Simulation summary

wurtzite GaN, complex of As replacing N and Be replacing Ga, charge 0, spin 1/2, about Cs symmetry, nucleus: Ga with 3 N at 1.92 to 1.94 Å and 1 As at 2.30 Å, 2.3 Å from the atom with the most spin, mean of 2 alike / r2SCAN on HSE06 geometries (remark: the isotropic part lacks core polarization; in a test radical the isotropic part was over 25% off the all-electron value) / A_iso(⁶⁹Ga): -34.8 MHz / axial hyperfine coupling constant b of ⁶⁹Ga (with A∥ = a + 2b): 4.99 MHz